Computed values

We ran DFT (r2SCAN) on SbTeSe₃ [P2₁/m, monoclinic] and found that its shortest Se nearest-neighbour distance is 2.439 Å and its longest Se–neighbour distance in the first coordination sphere is 3.082 Å.
When Cd₂Zn₄S₂TeSe₃ [Cm, monoclinic] is calculated with hybrid DFT (HSE06), the shortest Se nearest-neighbour distance is 2.456 Å and the longest Se–neighbour distance in the first coordination sphere is 2.685 Å.
When Ti2PtSe6 [C2/m] is calculated with r2SCAN+D3(BJ), the shortest Se nearest-neighbour distance is 2.511 Å and the longest Se–neighbour distance in the first coordination sphere is 2.564 Å.
We ran hybrid DFT (HSE06) on KAuPSe3 [C2/m] and found that its shortest Se nearest-neighbour distance is 2.133 Å and its longest Se–neighbour distance in the first coordination sphere is 2.418 Å.
We ran hybrid DFT (HSE06) on Ag₂HgSiSe₃Te [Cm, monoclinic] and found that its shortest Se nearest-neighbour distance is 2.285 Å and its longest Se–neighbour distance in the first coordination sphere is 2.770 Å.
When ZrTiSe2S2 [P2/m] is calculated with HSE06+D3, the shortest Se nearest-neighbour distance is 2.559 Å and the longest Se–neighbour distance in the first coordination sphere is 2.662 Å.